Relaxed structures from a DFT study of an ordered monolayer of the carboxylic acid C13H23F3O2 (R-COOH → RCOO* + H*, R = 12,12,12-trifluorododecyl, H* on a surface anion) on bare rutile SnO2(110)

They can include metastable forms, forms that only their symmetry keeps from distorting, and reference structures, such as a clean host or a free molecule. Many lattices were held, and may come from another functional. Learned potentials proposed many of the starting structures, and made any amorphous part.

A slab (26 C, 6 F, 46 H, 36 O and 16 Sn atoms), relaxed in rev-vdW-DF2 with the first 24 atoms held:
130
Lattice="5.2423 3.6658 0 -3.8451 5.4987 0 0 0 48" pbc="T T F"
O 0.697 4.582 1
O 3.318 6.415 1
Sn -0.614 3.666 2.164
Sn 2.007 5.498 2.164
O 0.594 1.937 2.285
O 3.216 3.77 2.285
O -1.823 5.394 2.286
O 0.799 7.226 2.286
Sn 2.619 1.833 2.57
Sn 5.24 3.666 2.57
O 0.697 4.582 3.616
O 3.318 6.415 3.616
O 2.619 1.833 4.556
O 5.24 3.666 4.556
Sn 0.696 4.582 5.634
Sn 3.317 6.415 5.634
O 0.139 2.589 5.745
O 2.76 4.421 5.745
O -1.367 4.743 5.744
O 1.254 6.576 5.744
Sn 1.308 0.917 5.898
Sn 3.93 2.749 5.898
O 2.619 1.833 7.166
O 5.24 3.666 7.166
O -1.913 2.752 7.774
O 0.691 4.571 7.777
Sn -0.615 3.666 9.122
Sn 2.007 5.501 9.078
Sn 2.621 1.836 9.238
O 0.56 1.981 9.212
O 3.186 3.82 9.19
O -1.793 5.35 9.195
O 0.831 7.184 9.163
Sn 1.394 9.16 9.264
O 0.711 4.608 10.453
O 3.283 6.417 10.451
O -1.188 7.331 11.278
O 1.389 9.12 11.337
O 0.135 2.579 12.4
Sn -1.919 2.763 12.526
Sn 0.692 4.566 12.531
O -1.365 4.745 12.484
Sn 1.333 0.936 12.619
Sn 3.902 2.729 12.666
O 2.751 4.453 12.683
O 1.271 6.54 12.748
O 2.571 1.861 13.946
O -3.81 5.469 13.94
O -1.49 2.907 14.651
O 0.398 4.223 14.65
H 4.942 3.794 14.881
C -0.453 3.439 15.199
H -0.895 7.221 15.324
O 4.285 3.569 16.293
O -0.531 7.016 16.312
H 0.286 2.019 16.538
C -0.186 3.018 16.63
H 1.575 4.245 16.83
C 0.278 7.937 16.791
H -1.156 2.826 17.118
C 0.708 3.947 17.446
H 0.149 4.87 17.67
H 1.65 6.633 17.701
H -2.594 5.275 17.908
C 1.039 7.5 18.016
H 1.775 2.385 18.499
C 1.208 3.303 18.745
C -3.322 4.901 18.652
H 0.317 7.091 18.746
H -0.09 0.274 18.942
H 2.886 4.652 18.906
H 0.348 2.971 19.362
H -1.96 3.487 19.559
C 2.085 4.255 19.562
C -2.59 4.343 19.871
H 1.481 5.132 19.865
H -0.973 5.776 19.907
H 3.354 2.78 20.521
C -1.727 5.363 20.606
H 1.911 7.588 20.58
C 2.722 3.641 20.81
H -0.916 1.422 20.933
H -2.353 6.22 20.921
H 1.931 3.225 21.465
H -0.38 3.924 21.496
C 3.563 4.644 21.604
C -1.022 4.765 21.822
H 2.92 5.487 21.922
H 0.576 6.221 21.938
H -1.779 4.318 22.497
H 1.074 8.717 22.507
C -0.184 5.769 22.608
C 4.259 4.047 22.828
H -0.827 6.607 22.94
H 0.577 1.879 22.962
H 3.502 3.586 23.493
H 1.166 4.323 23.486
C -0.167 1.399 23.628
C 0.511 5.151 23.819
H -0.833 2.213 23.974
H 2.114 6.595 23.994
H -0.251 4.681 24.474
H -2.599 5.495 24.472
C 1.324 6.153 24.635
C 0.547 0.778 24.829
H 0.674 6.997 24.931
H 2.044 2.331 25.056
H 5.05 3.922 25.461
H 2.642 4.721 25.59
C 1.315 1.788 25.685
C 1.958 5.539 25.882
H 0.621 2.547 26.087
H -1.679 3.302 26.159
H 1.171 5.066 26.501
H -1.071 5.859 26.451
C 2.706 6.565 26.731
C -1.796 6.594 26.836
H 2.035 7.415 26.936
F 3.666 2.856 27.004
H -2.497 6.045 27.486
C 2.812 2.037 27.732
H 3.971 5.222 27.913
C 3.195 5.99 28.062
F -0.448 4.073 28.341
F 1.996 2.873 28.431
H 2.366 5.516 28.612
F -0.249 6.888 28.634
C -1.466 3.38 28.962
F -2.396 4.321 29.328
F -0.948 2.863 30.108

A slab (26 C, 6 F, 46 H, 36 O and 16 Sn atoms), relaxed in rev-vdW-DF2 with the first 24 atoms held:
130
Lattice="5.2423 3.6658 0 -3.8451 5.4987 0 0 0 48" pbc="T T F"
O 0.697 4.582 1
O 3.318 6.415 1
Sn -0.614 3.666 2.164
Sn 2.007 5.498 2.164
O 0.594 1.937 2.285
O 3.216 3.77 2.285
O -1.823 5.394 2.286
O 0.799 7.226 2.286
Sn 2.619 1.833 2.57
Sn 5.24 3.666 2.57
O 0.697 4.582 3.616
O 3.318 6.415 3.616
O 2.619 1.833 4.556
O 5.24 3.666 4.556
Sn 0.696 4.582 5.634
Sn 3.317 6.415 5.634
O 0.139 2.589 5.745
O 2.76 4.421 5.745
O -1.367 4.743 5.744
O 1.254 6.576 5.744
Sn 1.308 0.917 5.898
Sn 3.93 2.749 5.898
O 2.619 1.833 7.166
O 5.24 3.666 7.166
O -1.943 2.778 7.783
O 0.675 4.611 7.784
Sn -0.623 3.679 9.115
O 3.176 3.828 9.143
Sn 1.998 5.512 9.109
Sn 2.606 1.854 9.24
O 0.555 1.994 9.151
Sn 5.225 3.687 9.243
O -1.802 5.364 9.244
O 0.82 7.197 9.238
O 0.73 4.542 10.466
O 3.335 6.384 10.461
O 2.537 1.96 11.296
O 5.14 3.794 11.304
O -1.397 4.808 12.384
O 1.202 6.626 12.402
Sn 3.269 6.486 12.541
Sn 1.274 0.968 12.6
Sn 3.887 2.796 12.622
Sn 0.658 4.636 12.551
O 0.08 2.642 12.713
O 2.733 4.498 12.75
O 2.559 1.891 13.961
O -3.792 5.43 13.973
H -3.259 4.688 14.427
H 2.015 2.489 14.625
O -2.217 3.334 14.551
O 0.43 5.051 14.577
H 3.401 4.459 15.354
O 1.117 3.172 15.631
C 0.523 4.277 15.627
C 2.838 6.469 15.777
H -0.578 1.792 16.022
C 3.594 5.212 16.133
H -1.094 5.26 16.598
O 2.131 7.093 16.564
C -0.097 4.877 16.878
H 0.509 5.777 17.088
H 2.497 3.922 17.481
C 3.307 4.665 17.535
H 1.062 8.699 17.581
H 0.574 3.123 17.916
C -0.14 3.944 18.091
H -1.135 3.479 18.157
C 4.515 4.015 18.207
H 2.933 5.486 18.17
H 0.089 1.09 18.303
C 0.193 4.571 19.449
H 1.127 5.157 19.378
H 3.411 2.667 19.492
C 4.159 3.479 19.593
H -0.6 5.279 19.76
H 1.997 7.635 19.841
H 1.072 2.715 20.074
H 3.661 4.281 20.177
C 1.512 8.467 20.389
C 0.364 3.46 20.488
H -2.974 5.608 20.459
H -0.597 2.92 20.609
H 1.808 4.477 21.741
H 0.412 7.176 21.738
C 1.135 8.014 21.798
C 0.88 3.883 21.862
H 1.883 2.005 22.216
H 2.857 6.753 22.15
H 4.447 3.342 22.311
H 0.149 4.547 22.362
C 2.332 7.595 22.645
C 1.169 2.666 22.745
H -2.184 4.765 22.679
H 0.239 2.073 22.861
H 2.663 3.587 24.01
H 1.257 6.343 24.048
C 1.728 3.002 24.125
C 1.967 7.192 24.072
H -1.514 2.322 24.398
H -1.118 6.606 24.451
H 1.433 8.029 24.564
H 1.02 3.663 24.662
C -2.054 3.147 24.904
H -1.352 4.004 24.926
C 2.01 1.765 24.981
H 1.079 1.172 25.085
H 3.516 2.659 26.243
H 2.201 5.502 26.321
C 2.858 6.391 26.334
C 2.556 2.121 26.362
H -0.498 1.672 26.587
H -0.401 5.694 26.807
H 2.298 7.196 26.844
H 1.874 2.839 26.853
C -1.11 2.419 27.121
H -0.498 3.325 27.247
C -1.083 6.419 27.288
H -2.048 5.9 27.442
F 3.26 4.302 28.433
C 3.881 5.527 28.498
H 0.484 7.303 28.529
C -0.512 6.846 28.643
H 2.682 2.095 29.12
F 0.351 4.66 29.107
F -0.194 1.667 29.183
F 3.082 6.324 29.255
C -0.372 5.717 29.628
F -1.585 5.213 30.001
F 0.269 6.107 30.763

A slab (26 C, 6 F, 46 H, 36 O and 16 Sn atoms), relaxed in rev-vdW-DF2 with the first 24 atoms held:
130
Lattice="-6.4663 3.6658 0 -5.2423 -3.6658 0 0 0 48" pbc="T T F"
O -7.167 -0.917 1
O -4.546 0.916 1
Sn -5.856 0 2.164
Sn -3.235 1.833 2.164
O -4.648 -1.729 2.285
O -9.686 -0.105 2.286
O -2.027 0.104 2.285
O -7.065 1.728 2.286
Sn -2.623 -1.833 2.57
Sn -0.002 0 2.57
O -7.167 -0.917 3.616
O -4.546 0.916 3.616
O -2.624 -1.833 4.556
O -0.003 0 4.556
Sn -7.167 -0.917 5.634
Sn -4.546 0.916 5.634
O -5.103 -1.077 5.745
O -9.231 -0.756 5.744
O -2.482 0.756 5.745
O -6.61 1.077 5.744
Sn -3.934 -2.749 5.898
Sn -1.313 -0.916 5.898
O -2.623 -1.833 7.166
O -0.002 0 7.166
O -7.16 -0.915 7.771
O -4.543 0.902 7.77
Sn -5.851 -0.002 9.109
Sn -3.233 1.826 9.075
O -4.68 -1.686 9.19
O -9.655 -0.156 9.176
O -2.05 0.144 9.211
O -7.025 1.681 9.185
Sn -9.086 1.825 9.243
Sn -6.461 3.662 9.265
O -7.19 -0.922 10.436
O -4.527 0.93 10.446
O -11.681 -0.01 11.341
O -9.077 1.793 11.287
O -5.09 -1.105 12.429
Sn -7.15 -0.913 12.499
Sn -4.547 0.884 12.526
O -6.595 1.073 12.461
O -2.491 0.779 12.646
Sn -7.793 2.734 12.618
O -9.209 -0.805 12.731
Sn -10.361 0.911 12.683
O -2.598 -1.816 13.945
O -0.043 0.014 13.964
O -6.776 -0.717 14.596
O -4.876 0.585 14.663
H -6.557 3.415 14.948
C -5.801 -0.133 15.191
H -2.49 -1.631 15.308
O -2.5 -1.588 16.398
O -6.861 2.949 16.443
H -7.198 -1.929 16.71
C -5.734 -0.353 16.686
H -4.855 -1.007 16.852
H -7.873 -0.34 17.022
C -7.876 2.48 17.001
C -7.005 -0.985 17.248
H -5.487 0.617 17.154
C -7.893 2.311 18.51
H -9.442 0.805 18.567
C -6.953 -1.269 18.747
H -3.228 0.865 18.656
H -7.023 1.672 18.754
H -3.546 -1.241 18.926
H -6.109 -1.952 18.967
H -9.098 -1.196 18.995
H -1.185 -0.373 18.952
C -9.174 1.73 19.106
C -8.265 -1.882 19.237
H -6.74 -0.344 19.316
H -4.582 -0.059 20.592
C -9.055 1.443 20.604
H -10.599 -0.072 20.657
C -3.053 1.463 20.729
H -8.21 0.75 20.778
H -5.207 1.552 20.932
H -4.707 -2.119 21.046
H -2.225 0.771 20.978
H -2.326 -1.295 21.146
C -10.33 0.849 21.207
C -4.382 0.856 21.178
H -8.096 -1.284 21.311
H -5.973 -0.986 22.546
C -10.202 0.54 22.699
C -4.427 0.529 22.668
H -6.524 2.709 22.809
H -9.363 -0.165 22.851
H -3.604 -0.168 22.916
H -6.58 0.632 22.898
C -5.756 -0.071 23.128
H -5.84 -2.993 23.208
H -3.444 -2.205 23.24
C -11.467 -0.035 23.341
H -4.224 1.444 23.253
H -7.365 -1.849 24.601
C -5.757 -0.385 24.621
H -4.945 -1.101 24.846
C -6.028 3.333 24.829
H -5.212 2.599 24.943
H -7.886 -0.197 24.959
C -7.082 -0.931 25.146
H -7.636 1.898 25.082
H -5.504 0.53 25.181
H -4.438 -3.084 25.336
H -1.632 -0.111 25.433
C -7.274 2.829 25.559
C -6.995 -1.221 26.646
F -3.664 0.999 26.648
H -6.297 -2.046 26.858
F -9.231 -0.564 27.139
C -7.034 2.577 27.055
H -6.622 -0.34 27.193
H -6.333 1.731 27.172
C -8.321 -1.576 27.257
H -8.952 1.598 27.285
H -6.506 3.439 27.501
C -8.323 2.313 27.835
H -2.437 -0.427 27.906
F -8.225 -1.864 28.586
H -7.593 0.804 29.256
C -8.073 1.797 29.253
F -10.266 0.841 29.448
H -7.412 2.481 29.811
C -2.882 -1.991 30.051
F -3.513 -0.785 30.204
F -9.128 1.175 31.298

A slab (26 C, 6 F, 46 H, 52 O and 24 Sn atoms), relaxed in rev-vdW-DF2 with the first 36 atoms held:
154
Lattice="-9.0874 1.8329 0 1.2239 -7.3316 0 0 0 48" pbc="T T F"
O -0.701 -4.583 1
O -7.167 -0.917 1
O -4.546 0.916 1
Sn -2.011 -5.499 2.164
Sn 0.61 -3.666 2.164
Sn -5.856 0 2.164
O -5.841 -5.604 2.286
O -3.22 -3.771 2.286
O -7.269 -3.562 2.285
O -0.599 -1.938 2.286
O -4.648 -1.729 2.285
O -2.027 0.104 2.285
Sn -5.245 -3.666 2.57
Sn -2.623 -1.833 2.57
Sn -0.002 0 2.57
O -0.701 -4.583 3.616
O -7.167 -0.917 3.616
O -4.546 0.916 3.616
O -5.245 -3.666 4.556
O -2.624 -1.833 4.556
O -0.003 0 4.556
Sn -0.701 -4.582 5.634
Sn -7.167 -0.917 5.634
Sn -4.546 0.916 5.634
O -1.258 -6.576 5.745
O -2.765 -4.422 5.744
O -7.725 -2.91 5.745
O -0.144 -2.589 5.744
O -5.103 -1.077 5.745
O -6.61 1.077 5.744
Sn -6.555 -4.582 5.898
Sn -3.934 -2.749 5.898
Sn -1.313 -0.916 5.898
O -5.245 -3.666 7.166
O -2.623 -1.833 7.166
O -0.002 0 7.166
O -3.334 -6.405 7.77
O -0.704 -4.568 7.771
O -7.179 -0.901 7.779
Sn -2.014 -5.494 9.091
Sn 0.607 -3.655 9.098
O -4.691 -1.68 9.146
Sn -5.864 0.003 9.095
O -5.815 -5.641 9.235
O -3.195 -3.817 9.19
O -7.303 -3.51 9.196
O -0.567 -1.971 9.205
Sn -2.632 -1.825 9.238
O -2.059 0.161 9.159
Sn 1.212 -7.321 9.258
Sn -5.246 -3.656 9.261
O -0.683 -4.582 10.437
O -4.544 0.888 10.432
O -7.156 -0.932 10.475
O 1.202 -7.319 11.335
O -5.284 -3.558 11.333
O -2.672 -1.794 11.264
O -1.247 -6.555 12.449
O -2.799 -4.409 12.415
Sn -3.31 -6.397 12.498
Sn -0.746 -4.564 12.506
Sn -6.561 -4.55 12.613
O -0.15 -2.605 12.553
Sn -7.185 -0.889 12.555
O -6.589 1.115 12.557
Sn -3.905 -2.699 12.695
O -5.144 -1.024 12.723
Sn -1.369 -0.937 12.651
O -7.772 -2.886 12.765
O -5.241 -3.692 13.997
O -2.603 -1.832 13.958
O -9.051 1.785 14.006
H -8.537 1.067 14.471
O -2.981 -6.178 14.619
O -1.082 -4.869 14.625
H -5.664 -3.016 14.652
O -7.441 -0.439 14.656
C -1.968 -5.616 15.173
O -6.134 -1.984 15.683
C -6.835 -0.952 15.697
H -5.541 -5.503 16.441
H -8.464 1.325 16.511
C -1.772 -5.906 16.642
H -2.813 -3.281 16.641
H -0.981 -6.682 16.674
H -2.695 -6.366 17.029
H -0.492 -4.205 16.978
C -7.052 -0.248 17.023
C -7.486 1.217 17.016
C -1.362 -4.684 17.46
C -2.494 -3.669 17.628
H -7.804 -0.855 17.562
H -6.118 -0.377 17.596
H -7.727 -3.952 17.931
H -1.29 -1.917 18.026
H -3.706 -1.178 18.004
H -3.376 -4.179 18.066
H -6.039 -3.473 18.084
C -6.397 -5.583 18.446
H -1.029 -5.024 18.456
C -6.816 -4.115 18.54
C -2.082 -2.507 18.53
C -3.23 -1.579 18.919
H -5.439 -5.724 18.984
H -8.359 1.125 18.989
H -1.99 0.149 19.304
H -3.162 -6.402 19.361
H -4.017 -2.168 19.433
H -1.619 -2.909 19.454
H -8.284 -1.949 19.504
H -6.576 -1.588 19.78
C -2.773 -0.436 19.825
C -7.081 -3.684 19.986
C -7.421 -2.202 20.151
C -3.9 0.5 20.259
H -7.905 -4.296 20.403
H -3.784 -4.311 20.641
H -6.193 -3.923 20.605
H -1.417 -5.118 20.675
H -2.281 -0.855 20.725
H -4.689 -0.084 20.774
H 0.167 -1.88 21.143
C -2.216 -5.699 21.176
H -7.201 0.275 21.387
C -3.357 -4.76 21.56
C -7.742 -1.811 21.593
H -4.402 -2.188 21.839
C -8.05 -0.324 21.771
H -4.173 -5.349 22.022
H 0.49 -4.243 21.956
H -1.761 -6.122 22.089
H -2.081 -3.091 22.092
H -6.894 -2.082 22.247
C -2.935 -3.646 22.519
H -0.361 0.023 22.742
C -4.095 -2.682 22.777
H -6.508 -5.19 23.065
H -4.974 -3.216 23.172
C -8.328 0.064 23.224
F -2.646 -0.888 23.412
C -8.61 1.558 23.395
H -2.586 -4.084 23.47
H -0.102 -2.351 23.602
C -3.777 -1.592 23.763
F -4.789 -0.67 23.851
H -7.465 -0.225 23.852
F -0.043 -5.397 24.295
F -7.011 -3.14 24.707
C -7.723 -5.422 24.846
F -3.557 -2.066 25.023
C -8.056 -3.969 25.051
H -0.73 -0.503 25.194
H -6.879 -5.656 25.517
F 0.723 -5.518 26.349

A slab (26 C, 6 F, 46 H, 52 O and 24 Sn atoms), relaxed in rev-vdW-DF2 with the first 36 atoms held:
154
Lattice="7.8635 5.4987 0 -3.8451 5.4987 0 0 0 48" pbc="T T F"
O 0.697 4.582 1
O 3.318 6.415 1
O 5.939 8.248 1
Sn -0.614 3.666 2.164
Sn 2.007 5.498 2.164
Sn 4.628 7.331 2.164
O 0.594 1.937 2.285
O 3.216 3.77 2.285
O -1.823 5.394 2.286
O 5.837 5.603 2.285
O 0.799 7.226 2.286
O 3.42 9.059 2.286
Sn 2.619 1.833 2.57
Sn 5.24 3.666 2.57
Sn 7.861 5.499 2.57
O 0.697 4.582 3.616
O 3.318 6.415 3.616
O 5.939 8.248 3.616
O 2.619 1.833 4.556
O 5.24 3.666 4.556
O 7.861 5.499 4.556
Sn 0.696 4.582 5.634
Sn 3.317 6.415 5.634
Sn 5.939 8.248 5.634
O 0.139 2.589 5.745
O 2.76 4.421 5.745
O -1.367 4.743 5.744
O 5.381 6.254 5.745
O 1.254 6.576 5.744
O 3.875 8.409 5.744
Sn 1.308 0.917 5.898
Sn 3.929 2.749 5.898
Sn 6.551 4.582 5.898
O 2.619 1.833 7.166
O 5.24 3.666 7.166
O 7.861 5.499 7.166
O 0.699 4.586 7.769
O 3.315 6.415 7.778
O 5.933 8.246 7.772
Sn -0.619 3.665 9.09
Sn 2.012 5.503 9.092
Sn 4.624 7.328 9.108
O 0.564 1.986 9.181
O 3.189 3.817 9.217
O -1.789 5.351 9.182
Sn 7.855 5.497 9.242
O 5.795 5.646 9.161
O 0.83 7.187 9.219
O 3.448 9.007 9.165
Sn 2.616 1.833 9.252
Sn 5.247 3.67 9.262
O 0.709 4.592 10.421
O 5.932 8.234 10.442
O 3.307 6.416 10.482
O 2.614 1.83 11.324
O 7.825 5.474 11.266
O 1.437 9.189 11.335
O -1.363 4.734 12.411
O 0.163 2.586 12.454
Sn -1.904 2.744 12.521
Sn 0.68 4.566 12.476
Sn 3.942 2.761 12.585
O 2.727 4.414 12.632
O 5.376 6.269 12.629
Sn -2.581 6.365 12.623
Sn 3.319 6.412 12.572
O 1.245 6.54 12.672
O 3.908 8.386 12.671
Sn 2.756 10.107 12.74
O -3.799 5.514 13.969
O -1.205 7.32 13.988
O 1.365 9.141 13.975
O -1.515 2.969 14.649
O 0.291 4.405 14.62
H -0.741 6.71 14.602
O 3.427 6.256 14.664
H 1.662 8.451 14.718
C -0.55 3.605 15.194
C 2.764 6.595 15.719
O 1.866 7.478 15.783
H 1.645 2.566 16.145
H 4.975 5.024 16.145
H 0.414 1.317 16.399
C -0.3 3.356 16.659
C 0.798 2.278 16.792
H 2.585 4.865 16.912
C 3.144 5.821 16.963
H -1.233 3.031 17.146
H 0.045 4.294 17.121
C 4.642 5.523 17.069
H 5.203 6.476 17.125
H 2.96 9.34 17.484
H -0.66 6.757 17.605
H 2.771 6.37 17.843
H -1.887 5.566 18.081
C 1.3 2.122 18.225
H 4.407 3.698 18.194
C 4.967 4.651 18.277
C -1.458 6.552 18.348
C 2.611 9.836 18.409
H 7.03 5.282 18.492
H 1.702 3.091 18.577
H 0.459 1.877 18.902
H 4.739 8.068 18.865
H 0.985 5.509 19.096
H 4.611 5.142 19.206
H 2.309 8.019 19.537
C 2.908 8.949 19.615
H -0.249 4.403 19.716
C -0.832 6.486 19.742
C 4.382 8.582 19.779
C 0.222 5.389 19.891
H 4.987 9.507 19.868
H -0.376 7.466 19.978
H 6.471 6.777 20.333
H -1.628 6.332 20.499
H 2.556 9.454 20.538
H 2.722 4.364 20.648
H 4.011 6.777 20.909
C 4.623 7.697 20.999
H 1.447 3.289 21.235
C 6.084 7.314 21.221
H -1.17 2.734 21.322
C 0.911 5.389 21.256
C 1.936 4.265 21.423
H 1.411 6.363 21.415
H -3.509 5.626 21.916
H 4.251 8.217 21.901
H 0.148 5.304 22.052
H 4.423 3.27 22.218
H 5.707 5.501 22.335
C 6.268 6.447 22.465
C -0.133 0.635 22.779
C 2.582 4.255 22.807
H 0.419 1.579 22.935
H -0.655 7.667 22.854
C 3.64 3.166 22.992
H 3.041 5.243 23
H 5.813 6.961 23.334
F -1.713 4.37 23.42
H 1.796 4.137 23.576
F 2.48 7.741 23.66
H 3.528 9.771 23.853
C 4.007 10.748 24.021
C 4.277 3.26 24.381
C -2.437 4.973 24.428
H 4.736 4.252 24.527
C 1.505 7.736 24.643
F 1.031 6.459 24.696
F -1.762 6.12 24.755
H 7.36 5.72 24.888
H 3.517 3.134 25.17
F -2.357 4.142 25.508
F 2.156 7.968 25.823

A slab (26 C, 6 F, 46 H, 52 O and 24 Sn atoms), relaxed in rev-vdW-DF2 with the first 36 atoms held:
154
Lattice="-9.0874 1.8329 0 1.2239 -7.3316 0 0 0 48" pbc="T T F"
O -0.701 -4.583 1
O -7.167 -0.917 1
O -4.546 0.916 1
Sn -2.011 -5.499 2.164
Sn 0.61 -3.666 2.164
Sn -5.856 0 2.164
O -5.841 -5.604 2.286
O -3.22 -3.771 2.286
O -7.269 -3.562 2.285
O -0.599 -1.938 2.286
O -4.648 -1.729 2.285
O -2.027 0.104 2.285
Sn -5.245 -3.666 2.57
Sn -2.623 -1.833 2.57
Sn -0.002 0 2.57
O -0.701 -4.583 3.616
O -7.167 -0.917 3.616
O -4.546 0.916 3.616
O -5.245 -3.666 4.556
O -2.624 -1.833 4.556
O -0.003 0 4.556
Sn -0.701 -4.582 5.634
Sn -7.167 -0.917 5.634
Sn -4.546 0.916 5.634
O -1.258 -6.576 5.745
O -2.765 -4.422 5.744
O -7.725 -2.91 5.745
O -0.144 -2.589 5.744
O -5.103 -1.077 5.745
O -6.61 1.077 5.744
Sn -6.555 -4.582 5.898
Sn -3.934 -2.749 5.898
Sn -1.313 -0.916 5.898
O -5.245 -3.666 7.166
O -2.623 -1.833 7.166
O -0.002 0 7.166
O -0.697 -4.577 7.77
O -7.158 -0.927 7.781
O -4.542 0.902 7.769
Sn -2.007 -5.501 9.081
Sn -8.469 -1.829 9.104
Sn -5.86 -0.007 9.1
O -5.804 -5.653 9.151
O -3.189 -3.817 9.207
O -7.299 -3.513 9.181
O -0.563 -1.985 9.171
O -4.675 -1.69 9.237
O -2.057 0.147 9.189
Sn -5.249 -3.676 9.256
Sn -2.614 -1.835 9.252
Sn -9.083 1.832 9.25
O -3.34 -6.405 10.423
O -0.694 -4.57 10.431
O -7.169 -0.905 10.489
O -5.301 -3.693 11.323
O -2.577 -1.847 11.326
O -9.02 1.784 11.286
O -1.251 -6.592 12.363
Sn -3.295 -6.406 12.479
Sn -0.694 -4.612 12.494
O -2.759 -4.418 12.496
O -7.733 -2.885 12.648
Sn -3.945 -2.765 12.555
O -5.091 -1.056 12.636
Sn -7.173 -0.899 12.59
Sn -6.594 -4.612 12.737
O -0.16 -2.639 12.66
Sn -1.259 -0.898 12.662
O -6.551 1.077 12.664
O 1.158 -7.298 13.977
O -5.173 -3.684 13.973
O -2.66 -1.85 13.998
O -2.801 -6.371 14.616
O -1.019 -4.91 14.608
H -3.17 -1.267 14.605
H -5.44 -2.959 14.681
O -7.26 -0.755 14.696
C -1.82 -5.735 15.163
O -5.51 -1.849 15.657
C -6.451 -1.009 15.674
H -7.977 1.327 16.168
H -5.065 -5.545 16.437
H -0.701 -6.765 16.596
C -1.546 -6.046 16.615
H -2.746 -3.515 16.69
H -0.345 -4.282 16.917
C -7.128 1.205 16.864
H -2.42 -6.566 17.037
C -6.742 -0.274 16.962
C -1.165 -4.812 17.432
H -7.581 -0.829 17.427
H -5.878 -0.419 17.631
H -7.436 -3.889 17.656
C -2.339 -3.86 17.661
H -1.185 -2.054 17.946
H -5.746 -3.513 17.998
H -3.623 -1.393 18.013
H -3.161 -4.405 18.166
C -6.258 -5.606 18.26
C -6.603 -4.12 18.349
H -0.77 -5.145 18.407
C -1.932 -2.653 18.505
H -8.333 1.135 18.655
C -3.096 -1.755 18.918
H -5.416 -5.815 18.951
H -1.898 0.019 19.215
H -8.07 -1.911 19.299
H -4.313 0.738 19.344
H -1.412 -3.008 19.419
H -3.842 -2.357 19.475
H -6.364 -1.649 19.668
C -6.981 -3.719 19.78
C -2.644 -0.574 19.779
C -7.255 -2.229 19.977
H -7.869 -4.3 20.099
C -3.782 0.34 20.232
H -6.167 -4.03 20.465
H -1.342 -5.229 20.564
H -3.74 -4.505 20.635
H -2.109 -0.956 20.67
H -4.535 -0.253 20.787
H -8.741 -0.056 20.962
C -2.096 -5.828 21.11
H -7.02 0.213 21.249
C -7.625 -1.86 21.413
C -3.246 -4.918 21.537
C -7.894 -0.367 21.606
H 0.574 -4.271 21.73
H -4.322 -2.345 21.81
H -1.584 -6.22 22.007
H -1.982 -3.21 21.964
H -4.014 -5.522 22.059
H -6.814 -2.171 22.096
C -2.803 -3.771 22.446
H -0.21 -0.019 22.575
C -3.966 -2.82 22.74
H -6.359 -5.247 22.913
C -8.194 0.012 23.057
H -4.819 -3.36 23.181
C -8.468 1.506 23.234
F -2.505 -1.006 23.295
H -2.398 -4.178 23.389
H 0.02 -2.398 23.415
C -3.62 -1.71 23.695
H -7.345 -0.291 23.698
F -4.633 -0.791 23.801
F 0.09 -5.455 24.124
F -6.886 -3.191 24.564
C -7.589 -5.478 24.684
C -7.931 -4.027 24.892
F -3.355 -2.161 24.956
H -0.593 -0.564 25.028
H -6.746 -5.708 25.358
F 0.832 -5.584 26.187

A slab (13 C, 3 F, 23 H, 34 O and 16 Sn atoms), relaxed in rev-vdW-DF2 with the first 24 atoms held:
89
Lattice="5.2423 3.6658 0 -3.8451 5.4987 0 0 0 48" pbc="T T F"
O 0.697 4.582 1
O 3.318 6.415 1
Sn -0.614 3.666 2.164
Sn 2.007 5.498 2.164
O 0.594 1.937 2.285
O 3.216 3.77 2.285
O -1.823 5.394 2.286
O 0.799 7.226 2.286
Sn 2.619 1.833 2.57
Sn 5.24 3.666 2.57
O 0.697 4.582 3.616
O 3.318 6.415 3.616
O 2.619 1.833 4.556
O 5.24 3.666 4.556
Sn 0.696 4.582 5.634
Sn 3.317 6.415 5.634
O 0.139 2.589 5.745
O 2.76 4.421 5.745
O -1.367 4.743 5.744
O 1.254 6.576 5.744
Sn 1.308 0.917 5.898
Sn 3.93 2.749 5.898
O 2.619 1.833 7.166
O 5.24 3.666 7.166
O -1.909 2.747 7.766
O 0.691 4.566 7.772
Sn -0.613 3.661 9.113
Sn 2.009 5.496 9.064
O 0.56 1.974 9.218
O 3.188 3.817 9.189
O -1.796 5.34 9.195
O 0.838 7.18 9.15
Sn -1.219 7.327 9.238
Sn 1.393 9.155 9.279
O 0.709 4.616 10.445
O 3.285 6.409 10.432
O -1.168 7.31 11.264
O 1.378 9.107 11.371
O 0.145 2.583 12.371
Sn -1.903 2.742 12.493
Sn 0.692 4.572 12.517
O -1.379 4.722 12.497
Sn -2.5 6.434 12.62
O 2.753 4.446 12.698
Sn 0.043 8.199 12.713
O 1.298 6.544 12.756
O 2.568 1.823 13.95
O 0 0.027 14.046
H -0.456 0.686 14.615
O -1.421 2.832 14.639
O 0.358 4.295 14.628
C -0.538 3.589 15.2
H 1.973 2.552 16.282
C -0.595 3.667 16.707
H -1.337 4.463 16.92
H 1.176 4.876 16.901
H -1.036 2.728 17.082
C 1.746 2.831 17.328
H 0.509 7.175 17.271
C 0.739 3.982 17.377
H 3.532 4.033 17.521
H 1.299 1.934 17.807
C 3.033 3.205 18.064
C 0.177 7.557 18.256
H 0.545 4.249 18.43
H -3.262 5.054 18.537
H 2.632 6.277 18.606
H -0.339 6.711 18.754
H 2.773 3.616 19.059
C 1.385 7.972 19.099
C 2.286 6.811 19.51
H -0.38 2.11 19.55
H -1.249 4.439 19.85
H 1.027 8.489 20.008
H 1.694 6.076 20.088
C -1.748 3.58 20.342
H 1.884 1.496 20.439
C -0.736 2.454 20.541
H 0.947 3.754 20.989
H 4 5.252 21
H -2.091 3.949 21.327
C 1.488 1.706 21.447
C 0.468 2.846 21.399
H 1.019 0.778 21.814
F 3.326 3.138 22.014
F -0.234 6.469 22.24
C 2.673 1.969 22.337
H 0.136 3.099 22.421
F 2.333 2.069 23.654
